Compound	Space group	System	Theory	Remark	Work function φ [eV]
BaSrZnAl	R3m	(11-20) surface, 6.7 Å film	r²SCAN	-	2.8
Al₂Cu₂Ni	-	film, in (0001) orientation,, about 10 Å thick, orientation given in the ordered crystal's axes, with magnesium in place of the outermost aluminum	LDA	-	4.3
Hf₂In₅ (100) surface	P4/mbm	5.1 Å thick film	r²SCAN	-	4.3
Heusler Ni₂SnU (110) surface	-	9.0 Å thick film	LDA	-	3.6
In2AlSb3	Pmmn	(100) surface, 10.0 Å film	PBEsol	-	4.2
CrIr₅ (110) surface	P4/mmm	3.8 Å thick film	PBEsol	-	5.6
SiTiZr (100) surface	P4/nmm	5.6 Å thick film	WC	-	3.3
CCaNNi	-	film, in (100) orientation,, about 9 Å thick, orientation given in the ordered crystal's axes, with lead in place of the outermost calcium	rev-vdW-DF2	-	3.8
RuIrCo3	Imm2	(010) surface, 3.5 Å film	r²SCAN	doubtful	4.7
P₂RuSc₆ (10-10) surface	P-62m	18.5 Å thick film	PBEsol	-	2.9
AgMgPdZr (110) surface	F-43m	9.3 Å thick film	LDA	-	4.1
Heusler CuRh₂Sn (110) surface	-	4.3 Å thick film	r²SCAN	-	4.8